GaRhV6 (space group Pm-3, no. 200) by DFT-PBEsol => density of states within about 0.4 eV of the Fermi energy 1.129 states/eV per atom
ScSe2 (space group P4/nmm, no. 129) by DFT-PBEsol => average volume per atom 19.7 A^3/atom